Within PBEsol ΔSCF on r2SCAN geometries, As on Al's site in alpha-Al2O3 (R-3c) (charge -2, atom: Al with 6 O at 1.85 to 2.23 Å, 2.7 Å from the defect) (remark: such values missed their lab check, which had only other elements) is found to have an Al 2p core-level shift relative to the perfect crystal of -0.76 eV.